Computed values

Co2HfGa [P4/mmm]
functional: WC
remark: doubtful: it includes the strain energy of another functional's geometry
energy of mixing ΔE_mix (reference states: CoGa and CoHf, both in space group Pm3̄m): -66.02 meV/atom